| Compound | Symmetry | System | Method | ΔE_f [eV atom⁻¹] |
|---|---|---|---|---|
| Pt₃Mg₂O₈ | C2/m, no. 12 | - | r²SCAN | -1.34 |
| HgCd3Sb3As2P3 | P21 | - | HSE06 | -0.07 |
| WBi₂Ba₂K₂TeO₁₂ | P2/m, no. 10 | - | r²SCAN | -2.05 |
| Ti₅C₄H | C2/m, no. 12 | - | r²SCAN | -0.95 |
| CoTaO4 | I41md | no spin | r2SCAN+U | -2.30 |
| Zn₂SiS₄ | I4̄, no. 82 | - | r2SCAN+rVV10 | -0.86 |
| ZnSb₂ | C2/c, no. 15 | - | r²SCAN | -0.09 |
| Sc4As3 | I-43d | - | r²SCAN | -1.35 |
| Sn₄Tl₃CsS₆ | P1̄, no. 2 | - | r2SCAN+rVV10 | -0.61 |
| OsRuRe | Cmcm, no. 63 | - | r²SCAN | -0.10 |
| Ti₉Mg₇N₁₆ | P4̄2m, no. 111 | - | r²SCAN | -1.59 |
| anti-Ruddlesden-Popper Na₄OI₂ | - | - | r2SCAN+rVV10 | -1.46 |